Task: estimate the r²SCAN result for Sr2Ir4ZnSb3 (P-4m2, no. 115).
Answer: N(E_F) including spin-orbit coupling 0.53 per eV per atom

Task: estimate the r²SCAN result for Ba2Sn7 (R-3m, no. 166).
Answer: density of electronic states at ε_F 0.58 per eV per atom

Task: estimate the HSE06 result for CaLa3Fe4O12 (Pm, no. 6).
Answer: calculated band-gap energy 0.00 eV

Q: What does r²SCAN give for SrZn(AsO4)(OH) (P212121, no. 19)?
A: The size of the Zn NMR quadrupolar coupling C_Q is 28.9 MHz, the max. NQR freq. (Zn) is 8.53 MHz, the V_zz(H) is 3.59 ×10²¹ V/m², the η_Q(H) is 0.03, the size of the H NMR quadrupolar coupling C_Q is 0.248 MHz and the max. NQR freq. (H) is 0.188 MHz.

Q: What does r2SCAN+rVV10 give for Ba4P (Fdd2, no. 43)?
A: The V_zz(P) is -0.72 ×10²¹ V/m² and the η_Q(P) is 0.45.

Q: What does r²SCAN give for SrCa14Mg (P4/mmm)?
A: The ε_2^inter(3 eV) is 1.7 and the ε_2^inter(5 eV) is 2.7.

Task: estimate the r2SCAN shifted to the HSE06 gap result for LaNdAl2O6 (Imm2).
Answer: refractive index for 589 nm light polarised parallel to the a-axis 2.03, refractive index at 589 nm for light polarized along b 2.02 and index of refraction along c at a wavelength of 589 nm 2.05

Q: What does r2SCAN+rVV10 give for Na2(HPO3F)2·5H2O (C2/c, no. 15)?
A: The ΔH_f is -1.65 eV per atom.